DFT results

formula; space group; functional; remark; calculated band gap [eV]; experiment
Ag3Al2Zn; Imma; r2SCAN meta-GGA; -; 0.00; -
Ca3Cu2O4Br2; I4/mmm; HSE06 hybrid DFT; -; 2.72; -
CsAlF4 (cesium tetrafluoroaluminate); I4/mcm; HSE06 hybrid DFT; -; 9.37; -
AgCa4NaSn2; R-3m; r2SCAN meta-GGA; -; 0.00; -
B2Cs2HfO6; R-3m; HSE06 hybrid DFT; -; 5.71; -
CoNaSe3Ti; P21/m; HSE06 hybrid DFT; -; 0.79; -
Cu2GdO4Tb; P-3m1; HSE06 hybrid DFT; 4f levels left out; 3.92; -
Fe4Ni3Pt; Pmma; r2SCAN meta-GGA; -; 0.00; -
NaCeIn2Cl6; C2/m; HSE06 hybrid DFT; -; 4.00; -
C2H7N4O5PZn; P21/c; r²SCAN+rVV10; -; 4.95; -
Rb2ThPuS4; P2/m; HSE06 hybrid DFT; -; 0.00; -
BaLa4Se5; C2/m; HSE06 hybrid DFT; -; 0.00; -
BiCaLaO; P4/nmm; HSE06 hybrid DFT; -; 0.00; -
Ba3In2Ge2; C2/m; HSE06 hybrid DFT; -; 0.00; -
C20H8Cl2N4O4; P21/c; HSE06 hybrid DFT; -; 3.18; -
Au2Ga4Sc3; C2/m; r2SCAN meta-GGA; -; 0.00; -
GdHS; P63/mmc; HSE06 hybrid DFT; -; 2.86; -
Li2Ca2P6O18·8H2O; P-1; HSE06 hybrid DFT; -; 7.34; -
CrTa2Te6; P-1; HSE06 hybrid DFT; -; 0.00; -
Na3PtPu3S8; R-3m; HSE06 hybrid DFT; -; 1.55; -
CdCl6InPu; P-31c; r²SCAN+U; -; 1.99; -
F6KRb2Tm; C2/m; HSE06 hybrid DFT; 4f levels left out; 8.52; -
RaS2Se; P-421m; HSE06 hybrid DFT; -; 2.32; -
Li3S6Sc2Ti; C2/m; HSE06 hybrid DFT; -; 1.66; -
Ba2FHTe; I-4m2; HSE06 hybrid DFT; -; 2.69; -
F5HgMgNa; C2/c; HSE06 hybrid DFT; -; 4.52; -
Cl6RbTlW; P-31c; HSE06 hybrid DFT; -; 1.38; -
SrGa2O4 (strontium gallate); P21; HSE06 hybrid DFT; -; 4.81; SrGa2O4 (phase not stated): optical gap 4.7 eV (optical absorption)
rock salt europium monoxide; -; HSE06 hybrid DFT; -; 0.00; optical gap 1.11 eV (298 K, optical absorption)
B6Ta2V3; Cmmm; r2SCAN meta-GGA; -; 0.00; -
La4MnZn; C2/m; r2SCAN meta-GGA; -; 0.00; -
C9H13FN6O3; P-1; HSE06 hybrid DFT; -; 4.05; -